We ran PBEsol ΔSCF on r2SCAN+rVV10 geometries on a surface N atom (bonded to 3 Ga; level with the surface's top heavy atom; one of 6 alike) of clean (10-10)-oriented GaN surface (remark: its lab check passed, but had no case like this) and found that its N 1s core-electron binding energy (CEBE) relative to vacuum after calibration to a single measured line is 401.29 eV and its N 1s BE shift from the substrate signal is -0.79 eV. We ran scalar-relativistic PBE0 on an isolated pair of neutral Mg and In atoms (lowest electronic state found, relative to the separate atoms) (remark: not checked against measurements) and found that its interaction energy at a separation of 1.8 Å is 5.574 eV, its interaction energy at a separation of 2 Å is 2.774 eV, its interaction energy at a separation of 2.2 Å is 1.135 eV, its interaction energy at a separation of 2.4 Å is 0.251 eV, its interaction energy at a separation of 2.6 Å is -0.190 eV and its interaction energy at a separation of 2.8 Å is -0.378 eV. When gaseous AlMe (name: methylaluminium) is calculated with ωB97X-D3(BJ), the zero-point energy is 0.916 eV, the smallest harmonic wavenumber is 452 cm⁻¹ and the largest harmonic wavenumber is 3093 cm⁻¹. When polar o-HfO2 co-doped with cation-site V (3.12%) and anion-site N (1.56%) (no applied stress, one quasirandom Hf31VO63N supercell, single-domain homogeneous reversal by way of the T phase (P4_2/nmc)) is calculated with LDA (remark: not checked against measurements; the tetragonal structure is distorted), the switching barrier Eb is 82.9 meV per formula unit, the energy of the switched state relative to the initial state, with the dopant sites unchanged is 3.4 meV per formula unit and the half the switched polarization along c is 55.5 μC cm⁻². When an O atom (bonded to 1 In, 1 Ga and 1 Zn; 3.26 Å from the defect) at an O vacancy (charge +2; the missing O was bonded to 2 In and 2 Ga; nearest metals In at 2.3 Å, Ga at 2.5 Å, In at 2.6 Å, Ga at 3.0 Å and Ga at 3.3 Å) in low-density non-crystalline InGaZnO4 (mass density 5.53 g/cm³) is calculated with HSE06 on r2SCAN geometries (remark: such values missed their lab check; a learned potential made the glass), the ¹⁷O quadrupolar coupling constant C_Q is 5.62 MHz. We ran RPBE on rescaled r2SCAN geometries on a suspended (100)-oriented film, 0.61 nm in thickness, of Al3Sc (space group Pm-3m, no. 221) (3-layer slab, Al-terminated on both sides) (remark: not checked against measurements) and found that its energy per atom relative to the bulk crystal at 0 K (excess atoms referenced to Al metal) is 0.422 eV per atom and its nominal-area surface energy γ (0 K, excess atoms at the chemical potential of bulk Al metal) is 1.19 J/m2. We ran LDA on r2SCAN geometries on 1/2[1-10](111) slip in CoSi2 (space group Fm-3m, no. 225) (interlayer gap 1.54 Å at the cut, pre-compressed by 3% along the slip-plane normal, stress held constant and its work counted) (remark: not checked against measurements) and found that its unstable stacking energy, atoms relaxed only perpendicular to the fault plane is 1918 mJ/m². When gaseous SbOBr2 (name: dibromooxoantimony) is calculated with ωB97X-D3(BJ), the R_Sb–O is 1.933 Å, the Sb–Br distance (center to ligand) is 2.467 Å, the angle Br-Sb-Br is 97 degrees, the Br-Sb-O bond angle (min.) is 98 degrees and the maximum Br-Sb-O angle is 99 degrees. We ran a collision-limit estimate on PBE0-D3(BJ) on the gas-phase reaction Sc(triaz)3 → Sc(triaz)2 + triaz (triaz: 1,3-diisopropyltriazenido) (remark: not checked against measurements; the functionals disagree widely) and found that its log₁₀ of the upper-bound high-pressure-limit rate coefficient in s⁻¹ at 200 °C is -23.8, its log₁₀ of the upper-bound high-pressure-limit rate coefficient in s⁻¹ at 300 °C is -15.3 and its log₁₀ of the upper-bound high-pressure-limit rate coefficient in s⁻¹ at 400 °C is -9.4. We ran r2SCAN+rVV10 on a free-standing (110) slab of polar orthorhombic (Pca21) ZrO2 with 16 cation layers (c as the polar axis, unpassivated) (remark: not checked against measurements) and found that its mean nearest-neighbor cation–anion distance in cation layer 1 from the surface (two-face average) is 2.075 Å, its mean nearest-neighbor cation–anion distance in cation layer 2 from the surface (two-face average) is 2.143 Å, its mean nearest-neighbor cation–anion distance in cation layer 3 from the surface (two-face average) is 2.144 Å, its mean nearest-neighbor cation–anion distance in cation layer 4 from the surface (two-face average) is 2.148 Å, its mean nearest-neighbor cation–anion distance in cation layer 5 from the surface (two-face average) is 2.148 Å and its mean nearest-neighbor cation–anion distance in cation layer 6 from the surface (two-face average) is 2.147 Å. We ran HSE06 on r2SCAN+rVV10 geometries on a free-standing (101) slab of polar orthorhombic (Pca21) HfO2 with 8 cation layers (polar axis along c, under +1.5% biaxial strain, clean surfaces) (remark: this method missed its lab check; it may have no barrier to the lower form; only metastable; the k-mesh can miss a band edge) and found that its ionization energy from the bulk VBM at the positive polar surface is 6.30 eV and its IP (bulk VBM, P⁻ surface) is 8.54 eV. We ran PBEsol ΔSCF on r2SCAN+rVV10 geometries on a Hf atom (bonded to 4 N, and to O of the surface) of intact adsorbed Hf(NEtMe)4 on dried amorphous SiO2, with strained, exposed Si and 1.4 free OH per nm² (coverage 0.69 per nm²) (remark: not checked against measurements; one small patch, and a learned potential made the glass; the surface is metastable, as it has a lower form; at best metastable, as a reacted form is lower; less sure for a transition metal in a compound) and found that its Hf 4f7/2 BE shift (ref. Hf bound to 4 N in gaseous TEMAH) is 1.36 eV.